crystal & symmetry & system & functional & remark & mean electron mass [m_e] \\
\hline
BiIrF6 & R-3 & - & r2SCAN & - & 0.89 \\
ordered MgS0.125Se0.875 & P3m1, No. 156 & -3% isotropic strain within the (0001) plane & vdW-DF-C09 & - & 0.20 \\
CuZnScSe3 & Cm, No. 8 & - & PBEsol & doubtful & 1.74 \\
CdZrN2 & P3m1, No. 156 & - & rSCAN & - & 0.26 \\
AuAlS2 & R3m, No. 160 & - & r2SCAN & - & 0.18 \\
ordered In0.4Ga0.6P0.8Sb0.2 & Cm, No. 8 & - & r2SCAN & - & 0.09 \\
ordered Sn0.5Ge2Si0.5N4 & Pm, No. 6 & strained +3.6% in shear between [100] and [010] & PBEsol & - & 0.26 \\
La2OS2 & P4/nmm, No. 129 & - & TASK & - & 0.51 \\
PbH4O2Br2 & C2/m, No. 12 & - & SG4 & - & 0.64 \\
ordered CsLaTe0.5Se1.5 & P3m1, No. 156 & - & optPBE-vdW & - & 0.65 \\
CClN & Imm2, No. 44 & - & HSE03 & doubtful & 0.80 \\
Sr2SOCl2 & C2, No. 5 & - & HSE12s & - & 0.80 \\
HgCoC4N4Se4 & I-4, No. 82 & - & HSE06 & - & 7.41 \\
HgTlN3O6 & R3, No. 146 & - & PBEsol & - & 0.45 \\
Rb2KAg3Sb2 & R-3m, No. 166 & +2% equibiaxial strain in (10-10), other strain components zero & r2SCAN & doubtful & 0.37 \\
LiAlSnSe4 & I-4 & - & PBEsol & - & 0.22 \\
LiAuCl2 & R-3m, No. 166 & - & rVV10 & - & 0.59 \\
MgBi2O4 & C2/m & on the lattice of CdBi2O4 & r2SCAN & doubtful & 0.54 \\
CsBaBi & P4/nmm, No. 129 & under 3 GPa pressure & LDA & - & 0.21 \\
Ag3TlHfS4 & P-43m, No. 215 & - & WC & - & 0.49 \\
CuCNS & P6_3mc, No. 186 & -3% [11-20] uniaxial strain & mBEEF & doubtful & 0.87 \\
BaScTe2F & P4/mmm & - & TASK & - & 0.35 \\
ordered Mg0.2Cd0.8S0.6Se0.4 & R3m, No. 160 & - & LDA & - & 0.09 \\
Cu3VSe2Te2 & R3m, No. 160 & - & PBEsol & - & 1.47 \\